Compound & Space group & Case & Method & Result \\
\hline
Ga₃P₂As (11-20) & #156 & 5.8 Å slab & r2SCAN & electron affinity 4.94 eV \\
WMoSi₄ (010) & #65 & 3.9 Å slab & RPBE & near-Fermi-level density of states (DOS, window half-width ≈ 0.2 eV) 1.101 states/eV per atom \\
MgZnO2 & R-3m & - & PBE & formation enthalpy -2.01 eV/atom \\
Sb₂Se₂Te & - & neutral missing antimony atom (next to 3 Se and 3 Te) in a sheet, 35-atom simulation cell & LDA & thickness t measured between outermost atomic centres 6.897 Å; mean outward relaxation of the nearest neighbours around the defect -0.194 Å; maximum change in position of a host atom 0.435 Å \\